DFT results

When CdPbSe2 (space group P-6m2) is calculated with r2SCAN+rVV10, the computed bandgap energy is 0.00 eV. When InAlGa2As2Bi2 (space group Pm) is calculated with DFT-LDA, the computed bandgap energy is 0.00 eV.